With HSE06+D3(BJ)//r²SCAN+rVV10, we obtain for a single Ru adatom on α-cristobalite SiO2(101) with 2.4 OSiMe3 and 2.4 OH per nm² (unreacted with the surface) (remark: the same calculation in r2SCAN+rVV10 missed its lab check; rests on an intact structure that is metastable against reacting with the surface) a −E_ads, relative to the free atom (positive for stable adsorption) of 0.74 eV. With DFT (PBEsol), we obtain for a single Au adatom on monolayer MoSe2 (unreacted with the surface) (remark: the same calculation in r2SCAN+rVV10 missed its lab check) a −E_ads, relative to the free atom (positive for stable adsorption) of 1.11 eV. With DFT (PBEsol), we obtain for an isolated Zn adatom on Al(111) (unreacted with the surface) (remark: the same calculation in r2SCAN+rVV10 missed its lab check) a −E_ads, relative to the free atom (positive for stable adsorption) of 0.96 eV.